DFT results

According to r2SCAN with spin-orbit coupling, self-consistent, K2LiCrCl6 in P-3m1 has a MCA constant K from self-consistent r2SCAN calculations of 0.00 MJ/m³.